formula	space group	functional	maximum linear thermal expansion coefficient over all directions at room temperature (HSE06) [ppm/K]
zinc-blende GaP	F-43m	first-order quasi-harmonic phonons in HSE06 (with r²SCAN's k-mesh correction)	4.9
cristobalite-type BAsO4	I-4	first-order quasi-harmonic phonons in HSE06 (with r²SCAN's k-mesh correction)	7.4